Simulation summary

compound	case	functional	remark	ε(+2/0) − E_VBM, 4H-SiC [eV]	ε(0/-1) − E_VBM, 4H-SiC [eV]
C interstitial near the nitrided SiO2/4H-SiC interface on the polar faces	0.6 Å into the amorphous SiO2 from interface 2, the C face, (000-1), of 4H-SiC against nitrided SiO2, bonded to 1 N + 1 O + 1 Si at charge +2, bonded to 1 N + 1 O + 2 Si at charge -2	HISS	one site in one model; includes a wider rearrangement of the stack; the same calculation in HSE06 missed its lab check	0.00	3.24